DFT results

crystal & symmetry & functional & remark & result & observed \\
\hline
BaMn(PO4)F2 & P2_1/c & HSE06 & - & electronic part of the relative permittivity (ε_el) 3.01; refractive index 1.73; optical birefringence 0.161; normal-incidence reflectance below the band gap 0.072; electronic part of the polarisability (α_el) 11.3 Å³ per formula unit & - \\
KNa2GaO3 & Pnma & HSE06 & - & electronic part of the relative permittivity (ε_el) 2.69; refractive index 1.64; optical birefringence 0.016; normal-incidence reflectance below the band gap 0.059; electronic part of the polarisability (α_el) 8.67 Å³ per formula unit & - \\
Ba2MgTe3O12 & R-3m & r2SCAN & has imaginary modes & electronic part of the relative permittivity (ε_el) 3.52; refractive index 1.88; optical birefringence 0.007; normal-incidence reflectance below the band gap 0.093; electronic part of the polarisability (α_el) 28.6 Å³ per formula unit; max. polar LO freq. 835 cm⁻¹ & - \\
Li3Nb4O12 & P1 & r2SCAN and HSE06 & - & electronic part of the relative permittivity (ε_el) 4.76; ε_ionic 34.4; refractive index 2.18; optical birefringence 0.110; normal-incidence reflectance below the band gap 0.138; electronic part of the polarisability (α_el) 28.6 Å³ per formula unit & - \\
CoGaF5 & C2/c & HSE06 & - & electronic part of the relative permittivity (ε_el) 2.23; refractive index 1.49; optical birefringence 0.017; normal-incidence reflectance below the band gap 0.039; electronic part of the polarisability (α_el) 5.86 Å³ per formula unit & - \\
Ba2MgHfS5 & Cmc2_1 & r2SCAN and r2SCAN+rVV10 & - & electronic part of the relative permittivity (ε_el) 5.41; ε_ionic 19.0; refractive index 2.33; optical birefringence 0.209; normal-incidence reflectance below the band gap 0.159; electronic part of the polarisability (α_el) 32.2 Å³ per formula unit & - \\
N2H9InP2O8 & Fdd2 & HSE06 & - & electronic part of the relative permittivity (ε_el) 2.57; refractive index 1.60; optical birefringence 0.018; normal-incidence reflectance below the band gap 0.054; electronic part of the polarisability (α_el) 16.1 Å³ per formula unit & - \\
Y3ScO6 & R-3 & r2SCAN & - & electronic part of the relative permittivity (ε_el) 3.86; ε_ionic 9.25; refractive index 1.96; optical birefringence 0.020; normal-incidence reflectance below the band gap 0.106; electronic part of the polarisability (α_el) 16.4 Å³ per formula unit & - \\
CrSnVO6 & P4_2nm & HSE06 & - & electronic part of the relative permittivity (ε_el) 6.41; refractive index 2.53; optical birefringence 0.142; normal-incidence reflectance below the band gap 0.188; electronic part of the polarisability (α_el) 14.6 Å³ per formula unit & - \\
Ca3(BO3)As & P63/mmc & r2SCAN & - & electronic part of the relative permittivity (ε_el) 4.75; ε_ionic 8.13; refractive index 2.18; optical birefringence 0.125; normal-incidence reflectance below the band gap 0.137; electronic part of the polarisability (α_el) 17.9 Å³ per formula unit & - \\
BiAsTeSe2 & R3m & r2SCAN and r2SCAN+rVV10 & - & electronic part of the relative permittivity (ε_el) 23.3; ε_ionic 94.8; refractive index 4.83; optical birefringence 1.225; normal-incidence reflectance below the band gap 0.431; electronic part of the polarisability (α_el) 29.2 Å³ per formula unit & - \\
MgIn2Te4 & P-42m & HSE06 & - & electronic part of the relative permittivity (ε_el) 7.41; refractive index 2.72; optical birefringence 0.053; normal-incidence reflectance below the band gap 0.214; electronic part of the polarisability (α_el) 40.0 Å³ per formula unit & - \\
LuBiO3 & R-3 & HSE06 & - & electronic part of the relative permittivity (ε_el) 4.77; refractive index 2.18; optical birefringence 0.060; normal-incidence reflectance below the band gap 0.138; electronic part of the polarisability (α_el) 9.89 Å³ per formula unit & - \\
TiVO4 & P2_1/c & HSE06 & - & electronic part of the relative permittivity (ε_el) 6.87; refractive index 2.62; optical birefringence 0.052; normal-incidence reflectance below the band gap 0.201; electronic part of the polarisability (α_el) 9.60 Å³ per formula unit & - \\
AgScSnS4 & Imma & r2SCAN & - & electronic part of the relative permittivity (ε_el) 8.24; ε_ionic 6.66; refractive index 2.87; optical birefringence 0.118; normal-incidence reflectance below the band gap 0.234; electronic part of the polarisability (α_el) 26.3 Å³ per formula unit & - \\
K2Se2O7 & C2/c & r2SCAN & - & electronic part of the relative permittivity (ε_el) 2.50; ε_ionic 3.44; refractive index 1.58; optical birefringence 0.068; normal-incidence reflectance below the band gap 0.051; electronic part of the polarisability (α_el) 14.4 Å³ per formula unit & - \\
K3MoCl6 & P2_1/c & r2SCAN+U+rVV10 and HSE06 & - & electronic part of the relative permittivity (ε_el) 2.77; ε_ionic 3.62; refractive index 1.66; optical birefringence 0.018; normal-incidence reflectance below the band gap 0.062; electronic part of the polarisability (α_el) 23.9 Å³ per formula unit & refractive index 1.698 (least principal value, N'p) \\
RbBe2F5 & C2 & r2SCAN & - & electronic part of the relative permittivity (ε_el) 1.84; ε_ionic 2.67; refractive index 1.36; optical birefringence 0.007; normal-incidence reflectance below the band gap 0.023; electronic part of the polarisability (α_el) 5.87 Å³ per formula unit & RbBe2F5 (phase not stated): refractive index 1.332 (mean index) \\
Ba2AuP & R3m & r2SCAN and r2SCAN+rVV10 & - & electronic part of the relative permittivity (ε_el) 9.25; ε_ionic 5.79; refractive index 3.04; optical birefringence 0.253; normal-incidence reflectance below the band gap 0.255; electronic part of the polarisability (α_el) 25.1 Å³ per formula unit & - \\
CaMgP2Se6 & R3 & r2SCAN and r2SCAN+rVV10 & - & electronic part of the relative permittivity (ε_el) 5.72; ε_ionic 2.32; refractive index 2.39; optical birefringence 0.373; normal-incidence reflectance below the band gap 0.168; electronic part of the polarisability (α_el) 37.1 Å³ per formula unit & - \\
ZnNiScO4 & C2/c & r2SCAN+U and HSE06 & - & electronic part of the relative permittivity (ε_el) 4.92; ε_ionic 7.31; refractive index 2.22; optical birefringence 0.203; normal-incidence reflectance below the band gap 0.143; electronic part of the polarisability (α_el) 10.3 Å³ per formula unit & - \\
ZnWF6 & R-3 & r2SCAN+U and HSE06 & - & electronic part of the relative permittivity (ε_el) 2.38; ε_ionic 3.95; refractive index 1.54; optical birefringence 0.018; normal-incidence reflectance below the band gap 0.045; electronic part of the polarisability (α_el) 7.93 Å³ per formula unit & - \\
YbHCl & P4/nmm & r2SCAN & - & electronic part of the relative permittivity (ε_el) 5.80; ε_ionic 4.79; refractive index 2.41; optical birefringence 0.196; normal-incidence reflectance below the band gap 0.171; electronic part of the polarisability (α_el) 7.12 Å³ per formula unit & - \\
Ba2AlGeP & P21/m & HSE06 & - & electronic part of the relative permittivity (ε_el) 12.2; refractive index 3.49; optical birefringence 0.941; normal-incidence reflectance below the band gap 0.308; electronic part of the polarisability (α_el) 30.5 Å³ per formula unit & - \\
AmI2 & P2_1/c & r2SCAN+rVV10 and HSE06 & - & electronic part of the relative permittivity (ε_el) 4.83; ε_ionic 3.62; refractive index 2.20; optical birefringence 0.073; normal-incidence reflectance below the band gap 0.140; electronic part of the polarisability (α_el) 15.7 Å³ per formula unit & - \\
RuSbAs & Pmn21 & HSE06 & - & electronic part of the relative permittivity (ε_el) 18.0; refractive index 4.25; optical birefringence 0.604; normal-incidence reflectance below the band gap 0.383; electronic part of the polarisability (α_el) 11.7 Å³ per formula unit & - \\
La2Zn2O5 & Pnma & r2SCAN & - & electronic part of the relative permittivity (ε_el) 4.43; ε_ionic 20.0; refractive index 2.11; optical birefringence 0.030; normal-incidence reflectance below the band gap 0.127; electronic part of the polarisability (α_el) 15.9 Å³ per formula unit & - \\
wolframite-type ScNbO4 & P2/c & r2SCAN & - & electronic part of the relative permittivity (ε_el) 4.98; ε_ionic 20.1; refractive index 2.23; optical birefringence 0.127; normal-incidence reflectance below the band gap 0.145; electronic part of the polarisability (α_el) 9.51 Å³ per formula unit & - \\
SeS & Fddd & HSE06 & - & electronic part of the relative permittivity (ε_el) 3.92; refractive index 1.98; optical birefringence 0.463; normal-incidence reflectance below the band gap 0.108; electronic part of the polarisability (α_el) 8.35 Å³ per formula unit & - \\
AgGaO2 & I-42d & r2SCAN & - & electronic part of the relative permittivity (ε_el) 4.95; ε_ionic 6.93; refractive index 2.22; optical birefringence 0.041; normal-incidence reflectance below the band gap 0.144; electronic part of the polarisability (α_el) 7.34 Å³ per formula unit & - \\
CoInF6 & P-1 & r2SCAN+U and HSE06 & - & electronic part of the relative permittivity (ε_el) 2.48; ε_ionic 4.56; refractive index 1.57; optical birefringence 0.037; normal-incidence reflectance below the band gap 0.050; electronic part of the polarisability (α_el) 8.23 Å³ per formula unit & - \\
TlSrPS4 & Pnma & HSE06 & - & electronic part of the relative permittivity (ε_el) 4.88; refractive index 2.21; optical birefringence 0.102; normal-incidence reflectance below the band gap 0.142; electronic part of the polarisability (α_el) 23.9 Å³ per formula unit & - \\